Computed values

Calculations on In<sub>2</sub>Al<sub>2</sub>As<sub>2</sub>BiSb (space group Pmm2, No. 25) (2/2 superlattice) with GGA-PBEsol yield a density of 5.466 g/cc, an average nearest-neighbor distance of 2.594 Å, an a-axis lattice constant of 4.375 Å, a length of lattice vector b of 17.25 Å, a lattice parameter c of 6.152 Å and an average nearest-neighbor distance around Sb (CN = 4) of 2.715 Å.

With GGA-PBEsol, we obtain for Si<sub>6</sub>GeCSn<sub>4</sub> (space group P-4m2, No. 115) (1/1 superlattice) a density of 4.473 g/cc, an average nearest-neighbor distance of 2.407 Å, an a-axis lattice constant of 3.969 Å, a lattice parameter c of 17.16 Å, an average nearest-neighbor distance around Ge (CN = 4) of 2.411 Å and an average nearest-neighbor distance around C (CN = 4) of 2.144 Å.